Simulation summary

Ca3Rh4P4 (Immm) was studied in r²SCAN, where its PDOS(EF) of calcium 3d orbitals per eV per atom of Ca equals 0.23, its PDOS(EF) of rhodium 4d orbitals per eV per atom of Rh equals 0.46 and its PDOS(EF) of phosphorus 3p orbitals per eV per atom of P equals 0.35. Within r²SCAN, Y2NiZnC (P4/mmm) is found to have a PDOS(EF) of yttrium 4d orbitals per eV per atom of Y of 0.79, a PDOS(EF) of nickel 3d orbitals per eV per atom of Ni of 0.95, a PDOS(EF) of zinc 3d orbitals per eV per atom of Zn of 0.009 and a PDOS(EF) of carbon 2p orbitals per eV per atom of C of 0.48. Within r2SCAN+rVV10, Y8Sb4AsSe3 (R-3m) is found to have a PDOS(EF) of yttrium 4d orbitals per eV per atom of Y of 0.53, a PDOS(EF) of antimony 5s orbitals per eV per atom of Sb of 0.004, a PDOS(EF) of antimony 5p orbitals per eV per atom of Sb of 0.11, a PDOS(EF) of arsenic 4s orbitals per eV per atom of As of 0.004, a PDOS(EF) of arsenic 4p orbitals per eV per atom of As of 0.073 and a PDOS(EF) of selenium 4p orbitals per eV per atom of Se of 0.063. Within r²SCAN, Ta2MnCo3 (R-3m) is found to have a PDOS(EF) of tantalum 5d orbitals per eV per atom of Ta of 0.77, a PDOS(EF) of manganese 3d orbitals per eV per atom of Mn of 0.50 and a PDOS(EF) of cobalt 3d orbitals per eV per atom of Co of 1.27. Cu4CoS4 (I-42m) was studied in r²SCAN, where its PDOS(EF) of copper 3d orbitals per eV per atom of Cu equals 0.054, its PDOS(EF) of cobalt 3d orbitals per eV per atom of Co equals 0.41 and its PDOS(EF) of sulfur 3p orbitals per eV per atom of S equals 0.090. Within r²SCAN, Pd5AgZn6 (Cmmm) is found to have a PDOS(EF) of palladium 4d orbitals per eV per atom of Pd of 0.12, a PDOS(EF) of silver 4d orbitals per eV per atom of Ag of 0.043 and a PDOS(EF) of zinc 3d orbitals per eV per atom of Zn of 0.006. La5Ir2In2 (Cmce) was studied in r²SCAN, where its PDOS(EF) of lanthanum 5d orbitals per eV per atom of La equals 0.73, its PDOS(EF) of lanthanum 4f orbitals per eV per atom of La equals 0.091, its PDOS(EF) of iridium 5d orbitals per eV per atom of Ir equals 0.23, its PDOS(EF) of indium 5s orbitals per eV per atom of In equals 0.048 and its PDOS(EF) of indium 5p orbitals per eV per atom of In equals 0.64. SrIrGa (P4/nmm) was studied in r²SCAN, where its PDOS(EF) of strontium 4d orbitals per eV per atom of Sr equals 0.12, its PDOS(EF) of iridium 5d orbitals per eV per atom of Ir equals 0.081, its PDOS(EF) of gallium 4s orbitals per eV per atom of Ga equals 0.008 and its PDOS(EF) of gallium 4p orbitals per eV per atom of Ga equals 0.12. Ba2MgAg4Sn3 (P-4m2) was studied in r²SCAN, where its PDOS(EF) of barium 5d orbitals per eV per atom of Ba equals 0.53, its PDOS(EF) of silver 4d orbitals per eV per atom of Ag equals 0.064, its PDOS(EF) of tin 5s orbitals per eV per atom of Sn equals 0.035 and its PDOS(EF) of tin 5p orbitals per eV per atom of Sn equals 0.61. ZrRuPt2 (P4/mmm) was studied in r²SCAN, where its PDOS(EF) of zirconium 4d orbitals per eV per atom of Zr equals 0.23, its PDOS(EF) of ruthenium 4d orbitals per eV per atom of Ru equals 1.07 and its PDOS(EF) of platinum 5d orbitals per eV per atom of Pt equals 0.45. La2Pt8B (Amm2) was studied in r²SCAN, where its PDOS(EF) of lanthanum 5d orbitals per eV per atom of La equals 0.17, its PDOS(EF) of lanthanum 4f orbitals per eV per atom of La equals 0.028, its PDOS(EF) of platinum 5d orbitals per eV per atom of Pt equals 0.28 and its PDOS(EF) of boron 2p orbitals per eV per atom of B equals 0.15. FeCo (C2/m) was studied in r²SCAN, where its PDOS(EF) of iron 3d orbitals per eV per atom of Fe equals 0.34 and its PDOS(EF) of cobalt 3d orbitals per eV per atom of Co equals 0.45. Within r²SCAN, Hf3CN2 (P-3m1) is found to have a PDOS(EF) of hafnium 5d orbitals per eV per atom of Hf of 0.39, a PDOS(EF) of carbon 2p orbitals per eV per atom of C of 0.11 and a PDOS(EF) of nitrogen 2p orbitals per eV per atom of N of 0.10. Ca5Zn2Bi (I4/mcm) was studied in r²SCAN, where its PDOS(EF) of calcium 3d orbitals per eV per atom of Ca equals 0.66, its PDOS(EF) of zinc 3d orbitals per eV per atom of Zn equals 0.007, its PDOS(EF) of bismuth 6s orbitals per eV per atom of Bi equals 0.010 and its PDOS(EF) of bismuth 6p orbitals per eV per atom of Bi equals 0.17. RuIrGaSi (F-43m) was studied in r²SCAN, where its PDOS(EF) of ruthenium 4d orbitals per eV per atom of Ru equals 0.21, its PDOS(EF) of iridium 5d orbitals per eV per atom of Ir equals 0.13, its PDOS(EF) of gallium 4s orbitals per eV per atom of Ga equals 0.047, its PDOS(EF) of gallium 4p orbitals per eV per atom of Ga equals 0.031 and its PDOS(EF) of silicon 3p orbitals per eV per atom of Si equals 0.027. Y3Ni4Ge2Si2 (Immm) was studied in r²SCAN, where its PDOS(EF) of yttrium 4d orbitals per eV per atom of Y equals 0.46, its PDOS(EF) of nickel 3d orbitals per eV per atom of Ni equals 0.47, its PDOS(EF) of germanium 4s orbitals per eV per atom of Ge equals 0.013, its PDOS(EF) of germanium 4p orbitals per eV per atom of Ge equals 0.33 and its PDOS(EF) of silicon 3p orbitals per eV per atom of Si equals 0.31. Within r²SCAN, Zr5Si4 (P41212) is found to have a PDOS(EF) of zirconium 4d orbitals per eV per atom of Zr of 0.78 and a PDOS(EF) of silicon 3p orbitals per eV per atom of Si of 0.11. SrCa4Ag2 (P2_1/m) was studied in r²SCAN, where its PDOS(EF) of strontium 4d orbitals per eV per atom of Sr equals 0.84, its PDOS(EF) of calcium 3d orbitals per eV per atom of Ca equals 0.66 and its PDOS(EF) of silver 4d orbitals per eV per atom of Ag equals 0.030. ZrPd5Pt2 (Pbam) was studied in r²SCAN, where its PDOS(EF) of zirconium 4d orbitals per eV per atom of Zr equals 0.22, its PDOS(EF) of palladium 4d orbitals per eV per atom of Pd equals 0.61 and its PDOS(EF) of platinum 5d orbitals per eV per atom of Pt equals 0.82. Within r²SCAN, Mg3Ni20P6 (Fm-3m) is found to have a PDOS(EF) of nickel 3d orbitals per eV per atom of Ni of 0.18 and a PDOS(EF) of phosphorus 3p orbitals per eV per atom of P of 0.068. Within r²SCAN, B2 PdBe is found to have a PDOS(EF) of palladium 4d orbitals per eV per atom of Pd of 0.46. Within r²SCAN, SrMg (C2/m) is found to have a PDOS(EF) of strontium 4d orbitals per eV per atom of Sr of 0.89. Sr4Rh9Ga5 (R-3m) was studied in r²SCAN, where its PDOS(EF) of strontium 4d orbitals per eV per atom of Sr equals 0.22, its PDOS(EF) of rhodium 4d orbitals per eV per atom of Rh equals 0.60, its PDOS(EF) of gallium 4s orbitals per eV per atom of Ga equals 0.053 and its PDOS(EF) of gallium 4p orbitals per eV per atom of Ga equals 0.29. Within r²SCAN, SrMgSn (P-62m) is found to have a PDOS(EF) of strontium 4d orbitals per eV per atom of Sr of 0.012, a PDOS(EF) of tin 5s orbitals per eV per atom of Sn of 0.001 and a PDOS(EF) of tin 5p orbitals per eV per atom of Sn of 0.027. SrBe13 (Fm-3c) was studied in r²SCAN, where its PDOS(EF) of strontium 4d orbitals per eV per atom of Sr equals 0.24. Sr3Mg4Ga4 (Immm) was studied in r²SCAN, where its PDOS(EF) of strontium 4d orbitals per eV per atom of Sr equals 0.68, its PDOS(EF) of gallium 4s orbitals per eV per atom of Ga equals 0.017 and its PDOS(EF) of gallium 4p orbitals per eV per atom of Ga equals 1.02. Within r²SCAN, La2Mg15Zn2 (R-3m) is found to have a PDOS(EF) of lanthanum 5d orbitals per eV per atom of La of 1.19, a PDOS(EF) of lanthanum 4f orbitals per eV per atom of La of 0.10 and a PDOS(EF) of zinc 3d orbitals per eV per atom of Zn of 0.003. Ti4Ni15Sb (P4/mmm) was studied in r²SCAN, where its PDOS(EF) of titanium 3d orbitals per eV per atom of Ti equals 0.25, its PDOS(EF) of nickel 3d orbitals per eV per atom of Ni equals 0.28, its PDOS(EF) of antimony 5s orbitals per eV per atom of Sb equals 0.009 and its PDOS(EF) of antimony 5p orbitals per eV per atom of Sb equals 0.86. Y3ThP4 (Cmmm) was studied in r²SCAN, where its PDOS(EF) of yttrium 4d orbitals per eV per atom of Y equals 0.28, its PDOS(EF) of thorium 6d orbitals per eV per atom of Th equals 0.36, its PDOS(EF) of thorium 5f orbitals per eV per atom of Th equals 0.16 and its PDOS(EF) of phosphorus 3p orbitals per eV per atom of P equals 0.063. Within r²SCAN, Mg2ZnAl (Cm) is found to have a PDOS(EF) of zinc 3d orbitals per eV per atom of Zn of 0.009 and a PDOS(EF) of aluminum 3p orbitals per eV per atom of Al of 0.42. Zr3Ni4Ge2Si2 (Immm) was studied in r²SCAN, where its PDOS(EF) of zirconium 4d orbitals per eV per atom of Zr equals 0.20, its PDOS(EF) of nickel 3d orbitals per eV per atom of Ni equals 0.24, its PDOS(EF) of germanium 4s orbitals per eV per atom of Ge equals 0.004, its PDOS(EF) of germanium 4p orbitals per eV per atom of Ge equals 0.041 and its PDOS(EF) of silicon 3p orbitals per eV per atom of Si equals 0.16. Within r²SCAN, Au6In2Si (R-3m) is found to have a PDOS(EF) of gold 5d orbitals per eV per atom of Au of 0.087, a PDOS(EF) of indium 5s orbitals per eV per atom of In of 0.13, a PDOS(EF) of indium 5p orbitals per eV per atom of In of 0.41 and a PDOS(EF) of silicon 3p orbitals per eV per atom of Si of 0.31.